Formula  Symmetry  System  Theory  Remark  Result
germanium-I  -  palladium at a substitutional site (Pd_Ge), at the measured lattice, charge 0, atom: Pd with 4 Ge at 2.37 to 2.41 Å, part of the defect  DFT (r2SCAN)  the ground state's spin is unsure  net Bader charge on Pd in the ground state -0.50 e
orthorhombic iridium monosilicide  Pnma  palladium hopping between interstitial positions, axes b < a < c  DFT (r2SCAN)  -  QTAIM (Bader) net atomic charge of Pd at the saddle point -0.64 e; m_Pd at the TS 0 Bohr magnetons; transition-state relaxation volume 17.3 Å³; nearest palladium-silicon distance at the transition state 2.22 Å; nearest palladium-iridium distance at the transition state 2.57 Å
trigonal divanadium nitride  P-31m  palladium hopping between interstitial positions  DFT (r2SCAN)  -  QTAIM charge of Pd in the ground-state configuration -1.38 e; magnetic moment of the palladium atom in the minimum-energy configuration 0 Bohr magnetons; defect relaxation volume in the ground state 19.7 Å³; shortest Pd-V distance in the lowest-energy state 2.24 Å
cubic purple plague  Fm-3m  palladium dopant on an aluminum site (Pd_Al)  DFT (r2SCAN)  -  QTAIM atomic charge q(Pd) -0.45 e; μ(Pd) 0 Bohr magnetons; relaxation volume ΔV_rel 1.4 Å³; shortest palladium-gold distance 2.73 Å; shortest palladium-aluminum distance 2.92 Å
Ni3Si  Pm-3m  Pd on Si's site  DFT (r2SCAN)  -  QTAIM atomic charge q(Pd) -0.34 e; μ(Pd) 0.23 Bohr magnetons; relaxation volume ΔV_rel 6.1 Å³; shortest palladium-nickel distance 2.52 Å
clean Pd(111)  -  surface Pd atom (bonded to 9 Pd, and to Cl of the adsorbate; level with the adsorbate-free surface's top heavy atom; one of 2 alike) beside intact adsorbed MoO2Cl2, coverage 0.95 per nm²  r2SCAN on r2SCAN+rVV10 geometries  at best metastable, as a reacted form is lower  net Bader charge of the palladium atom in the ground state 0.08 e; Bader charge of Pd with the core hole (hole charge included) 0.24 e
Ti2CN  I41/amd  added Pd atom, an ordered alloy, having taken the site of one N, which it pushed off  DFT (r2SCAN)  -  QTAIM atomic charge q(Pd) -0.75 e; μ(Pd) 0 Bohr magnetons; relaxation volume ΔV_rel 20.8 Å³; shortest palladium-carbon distance 2.07 Å; shortest palladium-titanium distance 2.35 Å
trigonal tantalum hemicarbide  P-3m1  palladium hopping between interstitial positions  DFT (r2SCAN)  -  QTAIM (Bader) net atomic charge of Pd at the saddle point -1.24 e; m_Pd at the TS 0 Bohr magnetons; transition-state relaxation volume 25.8 Å³; nearest palladium-tantalum distance at the transition state 2.16 Å